Simulation summary

Calculations on Al(CH3)2Cp adsorbed on Al-terminated D023-ZrAl3(110) with optB88-vdW//rev-vdW-DF2 (remark: the same calculation in rev-vdW-DF2 missed its lab check on binding energies; some starts fell apart, so it may be short-lived) yield a ΔG<sub>ads</sub> (harmonic approximation, 200 °C, 10 Pa) of 0.09 eV, a ΔG<sub>ads</sub> (harmonic approximation, 300 °C, 10 Pa) of 0.39 eV and a ΔG<sub>ads</sub> (harmonic approximation, 400 °C, 10 Pa) of 0.69 eV. With r2SCAN+rVV10//rev-vdW-DF2, we obtain for CH3Cl adsorbed on Mo/Si-terminated tetragonal MoSi2(110) (remark: the same calculation in rev-vdW-DF2 missed its lab check on binding energies) a ΔG<sub>ads</sub> (harmonic approximation, 200 °C, 10 Pa) of 0.33 eV, a ΔG<sub>ads</sub> (harmonic approximation, 300 °C, 10 Pa) of 0.54 eV and a ΔG<sub>ads</sub> (harmonic approximation, 400 °C, 10 Pa) of 0.76 eV. Calculations on CH3C(CH3)NCHCH2 adsorbed on Al-terminated Ni2Al3(10-11) with r2SCAN+rVV10//rev-vdW-DF2 (remark: the same calculation in rev-vdW-DF2 missed its lab check on binding energies) yield a ΔG<sub>ads</sub> (harmonic approximation, 200 °C, 10 Pa) of -1.47 eV, a ΔG<sub>ads</sub> (harmonic approximation, 300 °C, 10 Pa) of -1.15 eV and a ΔG<sub>ads</sub> (harmonic approximation, 400 °C, 10 Pa) of -0.82 eV. Calculations on NO(ads) on Ir(100) with rev-vdW-DF2 (remark: this method missed its lab check on binding energies) yield a ΔG<sub>ads</sub> (harmonic approximation, 200 °C, 10 Pa) of -1.37 eV, a ΔG<sub>ads</sub> (harmonic approximation, 300 °C, 10 Pa) of -1.12 eV and a ΔG<sub>ads</sub> (harmonic approximation, 400 °C, 10 Pa) of -0.87 eV. With r2SCAN+rVV10//rev-vdW-DF2, we obtain for Zr(CH3O)(MeCp)2(CH3) adsorbed on Si-terminated ZrSi2(021) (axes c < a < b) (remark: the same calculation in rev-vdW-DF2 missed its lab check on binding energies) a ΔG<sub>ads</sub> (harmonic approximation, 200 °C, 10 Pa) of -0.06 eV, a ΔG<sub>ads</sub> (harmonic approximation, 300 °C, 10 Pa) of 0.25 eV and a ΔG<sub>ads</sub> (harmonic approximation, 400 °C, 10 Pa) of 0.56 eV. Calculations on Al(CH3CH(CH2)CH3)2(acac) adsorbed on Al/Cu-terminated θ-CuAl2(101) (acac: acetylacetonate) with optB88-vdW//rev-vdW-DF2 (remark: the same calculation in rev-vdW-DF2 missed its lab check on binding energies) yield a ΔG<sub>ads</sub> (harmonic approximation, 200 °C, 10 Pa) of 0.21 eV, a ΔG<sub>ads</sub> (harmonic approximation, 300 °C, 10 Pa) of 0.55 eV and a ΔG<sub>ads</sub> (harmonic approximation, 400 °C, 10 Pa) of 0.89 eV. Calculations on PH<sub>3</sub> adsorbed on Al/Cu-terminated η2-CuAl (001) (b < c < a axis convention) with optB88-vdW//rev-vdW-DF2 (remark: the same calculation in rev-vdW-DF2 missed its lab check on binding energies) yield a ΔG<sub>ads</sub> (harmonic approximation, 200 °C, 10 Pa) of 0.40 eV, a ΔG<sub>ads</sub> (harmonic approximation, 300 °C, 10 Pa) of 0.61 eV and a ΔG<sub>ads</sub> (harmonic approximation, 400 °C, 10 Pa) of 0.82 eV. With RPBE//rev-vdW-DF2, we obtain for Al(CH<sub>3</sub>)ClF/RuAl(110) with mixed Al/Ru termination (remark: the same calculation in rev-vdW-DF2 missed its lab check on binding energies) a ΔG<sub>ads</sub> (harmonic approximation, 200 °C, 10 Pa) of 0.34 eV, a ΔG<sub>ads</sub> (harmonic approximation, 300 °C, 10 Pa) of 0.61 eV and a ΔG<sub>ads</sub> (harmonic approximation, 400 °C, 10 Pa) of 0.87 eV. Calculations on Si(CH<sub>3</sub>)<sub>3</sub>(OC(CH<sub>3</sub>)(CHC(CH<sub>3</sub>)(O)))(ads) on Pt(111) with rev-vdW-DF2 (remark: this method missed its lab check on binding energies) yield a ΔG<sub>ads</sub> (harmonic approximation, 200 °C, 10 Pa) of -0.24 eV, a ΔG<sub>ads</sub> (harmonic approximation, 300 °C, 10 Pa) of 0.09 eV and a ΔG<sub>ads</sub> (harmonic approximation, 400 °C, 10 Pa) of 0.41 eV. With optB88-vdW//rev-vdW-DF2, we obtain for HfCp2Cl2 adsorbed on Hf/N-terminated HfN(100) (remark: the same calculation in rev-vdW-DF2 missed its lab check on binding energies) a ΔG<sub>ads</sub> (harmonic approximation, 200 °C, 10 Pa) of -0.67 eV, a ΔG<sub>ads</sub> (harmonic approximation, 300 °C, 10 Pa) of -0.39 eV and a ΔG<sub>ads</sub> (harmonic approximation, 400 °C, 10 Pa) of -0.13 eV. Calculations on Al(CH3)2Cp adsorbed on Al-terminated NiAl(100) with rev-vdW-DF2 (remark: this method missed its lab check on binding energies; an adsorbate's ring lies on the surface, and has nearly left its metal) yield a ΔG<sub>ads</sub> (harmonic approximation, 200 °C, 10 Pa) of -1.20 eV, a ΔG<sub>ads</sub> (harmonic approximation, 300 °C, 10 Pa) of -0.87 eV and a ΔG<sub>ads</sub> (harmonic approximation, 400 °C, 10 Pa) of -0.54 eV. With optB88-vdW//rev-vdW-DF2, we obtain for SiH4 adsorbed on Si-terminated HfSi(210) (axes b < c < a) (remark: the same calculation in rev-vdW-DF2 missed its lab check on binding energies) a ΔG<sub>ads</sub> (harmonic approximation, 200 °C, 10 Pa) of 0.04 eV, a ΔG<sub>ads</sub> (harmonic approximation, 300 °C, 10 Pa) of 0.28 eV and a ΔG<sub>ads</sub> (harmonic approximation, 400 °C, 10 Pa) of 0.52 eV. Calculations on SiHCl<sub>3</sub>(ads) on Rh(100) with optB88-vdW//rev-vdW-DF2 (remark: the same calculation in rev-vdW-DF2 missed its lab check on binding energies; some starts fell apart, so it may be short-lived) yield a ΔG<sub>ads</sub> (harmonic approximation, 200 °C, 10 Pa) of 0.49 eV, a ΔG<sub>ads</sub> (harmonic approximation, 300 °C, 10 Pa) of 0.73 eV and a ΔG<sub>ads</sub> (harmonic approximation, 400 °C, 10 Pa) of 0.96 eV. With rev-vdW-DF2, we obtain for [CH3][N]1[SiH]2[N]([CH3])[C]12[CH3] adsorbed on Ni/Si-terminated NiSi(010) (axes b < a < c) (remark: this method missed its lab check on binding energies; a pose with a barely broken bond is lower; some starts fell apart, so it may be short-lived) a ΔG<sub>ads</sub> (harmonic approximation, 200 °C, 10 Pa) of -1.56 eV, a ΔG<sub>ads</sub> (harmonic approximation, 300 °C, 10 Pa) of -1.20 eV and a ΔG<sub>ads</sub> (harmonic approximation, 400 °C, 10 Pa) of -0.86 eV.